formula, symmetry, case, method, result
La6NO5, "C2/m, #12", -, DFT-HSE06, mean density of states in a window of roughly ±0.4 eV centred on EF 0.334 states/eV per atom
Au6GeBi2 (0001), "P-3m1, #164", slab thickness = 12.3 Å, HSE12, WF 4.45 eV
Sc5AuAl4 (101), "P4/mmm, #123", slab thickness = 9.9 Å, DFT-PBEsol, mean density of states in a window of roughly ±0.2 eV centred on EF 0.795 states/eV per atom
CaMgCu, "Pbcm, #57", -, DFT-r2SCAN, minimum optical phonon frequency ω_min at the Γ point (imaginary modes negative) 40.84 cm⁻¹